First-principles data

Crystal & Symmetry & System & Theory & Remark & Surface energy [J/m²] \\
\hline
RbSrNb2O6 & P4/mmm & (110) surface & r2SCAN+rVV10 & - & 1.2 \\
tetragonal SnCdLi$_{2}$Te$_{4}$ & I$\bar{4}$ & (112) surface plane & r2SCAN+rVV10 & - & 0.5 \\
Y5Si6 & Cmmm & (111) surface & r2SCAN & - & 1.1 \\
Heusler GaTaRu$_{2}$ & Fm$\bar{3}$m & (110) surface plane & r2SCAN+rVV10 & - & 3.0 \\
hexagonal Fe$_{2}$Mn$_{3}$Si$_{3}$ & P6$_{3}$/mcm & (10$\bar{1}$0) surface plane & r2SCAN & - & 2.0 \\
orthorhombic Cu$_{5}$Pd$_{5}$Sm$_{2}$ & Cmmm & (111) surface plane & r2SCAN & - & 1.5 \\
orthorhombic OsNbSi & Pnma & (110) surface plane & r2SCAN & - & 2.7 \\
tetragonal SnAlCuS$_{4}$ & P4$_{1}$22 & (110) surface plane & r2SCAN+rVV10 & - & 0.7 \\
tetragonal MnO$_{2}$ & I4/m & (210) surface plane & r2SCAN & - & 1.1 \\
triclinic Pd$_{13}$Se$_{2}$ & P$\bar{1}$ & (11$\bar{2}$) surface plane & r2SCAN & - & 1.2 \\
Sc3Tc & P63/mmc & (11-22) surface & r2SCAN & perhaps lowered by a distortion & 1.2 \\
cubic In$_{7}$Ba$_{6}$O$_{16}$ & I$\bar{4}$3d & (211) surface plane & r2SCAN & - & 0.7 \\
triclinic MoSc$_{7}$La$_{8}$O$_{24}$ & P$\bar{1}$ & (1$\bar{1}$0) surface plane & r2SCAN & - & 1.3 \\
SrAg9Ga2 & I41/amd & (001) surface & r2SCAN & - & 0.9 \\
hexagonal BiAgBa & P6$_{3}$/mmc & (10$\bar{1}$2) surface plane & r2SCAN & - & 0.6 \\
Cs5P2I2 & Cmce & (401) surface & r2SCAN+rVV10 & perhaps lowered by a distortion & 0.3 \\